Computed values

According to HSE06+D3(BJ), C6H9N5Pd (space group P-1) (at 2 GPa) has a computed band-gap energy of 4.53 eV.